a-HfO2 on a-SiO2, Hf atom (bonded to 6 O at 1.95 to 2.36 Å and 1 F at 2.09 Å; bonded to the added F; 1.4 Å into the amorphous HfO2 from the interface) at an O vacancy with added F (charge -1; 1.6 Å into the amorphous HfO2 from the interface) in a stack | PBEsol ΔSCF on HSE06 geometries (remark: atoms' shifts narrowly missed their lab check; one small model of the interface; includes a wider rearrangement of the stack; atoms move off their sites; the frozen core made Hf's shifts 21% too large in test molecules) | ΔE_B(Hf 4f) relative to the same atom in the defect-free system: 0.04 eV | Hf 4f core-level shift in the initial-state approximation, with respect to the same atom in the absence of the defect: 0.07 eV | final-state contribution to the Hf 4f core-level shift relative to the same atom without the defect: -0.03 eV
monoclinic HfO2, H_i–V_O, charge -1, on the O site with 4 Hf at 2.14 to 2.25 Å, atom: Hf with 1 H at 1.97 Å and 6 O at 2.07 to 2.28 Å, 2.0 Å from the defect | r²SCAN ΔSCF (remark: such values missed their lab check, which had only other elements; the frozen core may make Hf's shifts 10 to 20% too large) | Hf 4f core-level binding energy shift from the defect-free crystal: -1.21 eV | initial-state term of ΔE_B(Hf 4f) (defective minus perfect crystal): -0.63 eV | final-state contribution to the Hf 4f core-level shift relative to the perfect crystal: -0.58 eV